- Fe on Ga's site with added H near the interface of amorphous SiO2 on amorphous InGaZnO4, 2.6 Å into the amorphous InGaZnO4 from interface 1: HSE06 hybrid DFT (remark: one site in one model) net spin polarization N↑ − N↓ in charge state +3 3 Bohr magnetons, highest Hirshfeld atomic spin density, on Fe, q = +3 2.49 Bohr magnetons
- Al on Ga's site near the interface of amorphous HfO2 on amorphous InGa3Zn2O8, 0.6 Å into the amorphous InGa3Zn2O8 from interface 2, at a site bonded to 4 O: HSE06 hybrid DFT (remark: one site in one model) net spin polarization N↑ − N↓ in charge state 0 0.00 Bohr magnetons, shortest bond length of the Al atom, to O, charge state 0 1.752 angstrom, intrinsic atomic orbital (IAO) partial charge of Al in charge state 0 1.26 e
- near-interfacial V_O defect with one H atom added, a-HfO2 on a-Al2O3, 5.5 Å into the a-HfO2 from interface 1: HSE06 hybrid DFT (remark: one site in one model; the passivant doesn't stay bonded at the defect) net spin polarization N↑ − N↓ in charge state +3 0.00 Bohr magnetons, shortest bond length of the H atom, to O, charge state +3 0.980 angstrom, intrinsic atomic orbital (IAO) partial charge of H in charge state +3 0.38 e
- W vacancy near the interface of amorphous HfO2 on monolayer WSe2, 3.2 Å into monolayer WSe2 from interface 1, site bonded to 6 Se: HSE06+D3(BJ) (remark: one site in one model; the carrier is trapped on other atoms nearby) net spin polarization N↑ − N↓ in charge state -3 3 Bohr magnetons, nearest Se–Se spacing across the vacancy for q = -3 3.16 angstrom, highest Hirshfeld atomic spin density, on W, q = -3 0.49 Bohr magnetons
- O vacancy near the amorphous Al2O3/β-Ga2O3(-201) interface, 3-coordinated site (all Al) in amorphous Al2O3, 3.4 Å away from interface 1: HSE06 hybrid DFT (remark: one site in one model) net spin polarization N↑ − N↓ in charge state +2 0.00 Bohr magnetons, nearest Al–Al spacing across the vacancy for q = +2 3.46 angstrom
- near-interfacial V_O defect with one S atom added, a-HfO2 on a-In2O3, 1.0 Å into the a-HfO2 from interface 1: HSE06 hybrid DFT (remark: one site in one model; its depth differs with its charge) net spin polarization N↑ − N↓ in charge state +6 0.00 Bohr magnetons, shortest bond length of the S atom, to O, charge state +6 1.479 angstrom, intrinsic atomic orbital (IAO) partial charge of S in charge state +6 1.80 e
- H_i near the a-Al2O3/a-SiO2 interface, depth of 4.3 Å in amorphous SiO2 from interface 2, 1 O neighbor(s) in charge state +1, 1 Si neighbor(s) in charge state -1: HSE06 hybrid DFT (remark: one site in one model; its depth differs with its charge) net spin polarization N↑ − N↓ in charge state +1 0.00 Bohr magnetons, shortest bond length of the H atom, to O, charge state +1 0.968 angstrom, intrinsic atomic orbital (IAO) partial charge of H in charge state +1 0.46 e
- interstitial H atom near the interface of a GeO2 layer on Ge(111), 1.5 Å from interface 1 in a-GeO2, bonded to 1 O for q = +1 and to 1 O for q = -1: HSE06 hybrid DFT (remark: one site in one model) net spin polarization N↑ − N↓ in charge state +1 0.00 Bohr magnetons, shortest bond length of the H atom, to O, charge state +1 1.019 angstrom, intrinsic atomic orbital (IAO) partial charge of H in charge state +1 0.38 e
- O_i near the a-Al2O3/a-In3GaZn2O8 interface, 2.5 Å into the amorphous In3GaZn2O8 from interface 2, bonded to 1 Ga + 2 In + 1 Zn at charge +1, bonded to 3 In + 1 Zn at charge -2: HSE06 hybrid DFT (remark: one site in one model) net spin polarization N↑ − N↓ in charge state -2 0.00 Bohr magnetons, shortest bond length of the O atom, to In, charge state -2 2.059 angstrom, intrinsic atomic orbital (IAO) partial charge of O in charge state -2 -0.94 e
- interstitial C defect in the near-interface region of a SiO2/4H-SiC(1-100) stack, host: amorphous SiO2, depth from interface 2: 5.1 Å, coordination at charge +2: 1 O + 1 Si, at charge -2: 1 O + 2 Si: HSE06 hybrid DFT (remark: one site in one model; its depth differs with its charge) net spin polarization N↑ − N↓ in charge state -1 1 Bohr magnetons, shortest bond length of the C atom, to O, charge state -1 1.333 angstrom, intrinsic atomic orbital (IAO) partial charge of C in charge state -1 -0.50 e, highest Hirshfeld atomic spin density, on C, q = -1 0.49 Bohr magnetons
- O_i near the a-HfO2/a-InGaZn4O7 interface, 1.6 Å into amorphous HfO2 from interface 2, bonded to 1 O at charge +2 and to 1 Hf + 1 In + 2 Zn at charge -2: HSE06 hybrid DFT (remark: one site in one model; the defect moves or rebonds away from this site; its depth differs with its charge) net spin polarization N↑ − N↓ in charge state -2 0.00 Bohr magnetons, shortest bond length of the O atom, to Hf, charge state -2 1.991 angstrom, intrinsic atomic orbital (IAO) partial charge of O in charge state -2 -1.00 e
- Si vacancy near the SiO2/relaxed Si0.75Ge0.25(001) interface, depth in Si0.75Ge0.25 = 3.8 Å relative to interface 1, first-shell neighbours 1×Ge, 3×Si: HSE06 hybrid DFT (remark: one site in one model; the defect moves or rebonds away from this site) net spin polarization N↑ − N↓ in charge state -1 1 Bohr magnetons, shortest distance between neighbouring atoms across the vacancy, Si-Ge, charge state -1 2.44 angstrom, highest Hirshfeld atomic spin density, on Si, q = -1 0.18 Bohr magnetons